Computed values

PbSeSnTe in #5 by DFT-HSE06 (remark: doubtful: it includes the strain energy of another functional's geometry) -> E_mix (ref. Pb₂SeTe and Sn₂SeTe, both Pmm2) -3.126 meV/atom